Calculated properties

crystal & symmetry & theory & result \\
\hline
orthorhombic NaInSe2O6 & #62 & DFT (r2SCAN) & mean Bader basin volume V_Bader of Na 9.7 Å3; mean Bader basin volume V_Bader of In 11.6 Å3; mean Bader basin volume V_Bader of Se 15.6 Å3; mean Bader basin volume V_Bader of O 15.4 Å3 \\
tetragonal yttrium nickel rhodium germanide YNiRhGe2 & #119 & DFT (r2SCAN) & mean Bader basin volume V_Bader of Y 15.3 Å3; mean Bader basin volume V_Bader of Ni 13.8 Å3; mean Bader basin volume V_Bader of Rh 19.0 Å3; mean Bader basin volume V_Bader of Ge 17.8 Å3 \\
orthorhombic Ni5Pt6Ga intermetallic & #71 & DFT (r2SCAN) & mean Bader basin volume V_Bader of Ni 9.9 Å3; mean Bader basin volume V_Bader of Pt 16.7 Å3; mean Bader basin volume V_Bader of Ga 10.1 Å3 \\
Ca4BiSbI2 & P2/m & r²SCAN+rVV10 & mean Bader basin volume V_Bader of Ca 15.8 Å3; mean Bader basin volume V_Bader of Bi 54.7 Å3; mean Bader basin volume V_Bader of Sb 53.5 Å3; mean Bader basin volume V_Bader of I 52.7 Å3 \\